With r²SCAN+rVV10, we obtain for orthorhombic TaAgRb2S4 in Fddd an average Bader charge of Rb of 0.84 e, an average Bader charge of Ag of 0.32 e, an average Bader charge of Ta of 2.00 e and an average Bader charge of S of -1.00 e.
Calculations on MgNb3S6 in P6322 with DFT (r2SCAN) yield an average Bader charge of Mg of 1.71 e, an average Bader charge of Nb of 1.60 e and an average Bader charge of S of -1.09 e.